Simulation summary

Q: What does PET-MAD-S 1.6 (machine-learned potential) give for Zn₄N₂HF (space group No. 22)?
A: The energy of mixing from Zn2NF and Zn2NH in the I41/amd structure is 7.121 meV/atom.